Ca2YAg (P4mm), neutral Ag monovacancy (V_Ag), pure-element reservoirs, 32-atom supercell | SevenNet-0 (machine-learned potential) | formation energy 1.11 eV
Cs2SrCdCl6 (Fm-3m), neutral Cd antisite on the Sr site (Cd_Sr), pure-element reservoirs, 40-atom supercell | BLYP (remark: doubtful: it includes the strain energy of another functional's geometry) | formation energy 4.14 eV
lanthanum aluminum germanide (LaAlGe) (P6_3/mmc), neutral Al antisite on the Ge site (Al_Ge), pure-element reservoirs, 48-atom supercell | DFT-HSE06 (remark: doubtful: it includes the strain energy of another functional's geometry) | formation energy 0.40 eV
BaPdCuSb2 (P4/nmm), neutral C interstitial defect (C_i), pure-element reservoirs, 30-atom supercell | DFT-r2SCAN | formation energy 2.95 eV